Ta(CH<sub>2</sub>)(CH<sub>3</sub>)<sub>2</sub>Cl<sub>2</sub>(ads) on Al<sub>3</sub>Ta(110) with Al termination | rev-vdW-DF2 | shortest bond from adsorbate Ta to surface Al: 2.86 Å | shortest bond from adsorbate Ta to surface Ta: 3.07 Å | shortest bond from adsorbate C to surface Al: 2.11 Å | shortest bond from adsorbate Cl to surface Al: 2.27 Å | longest Ta-C bond length within the adsorbate: 2.38 Å | longest Ta-Cl bond length within the adsorbate: 2.77 Å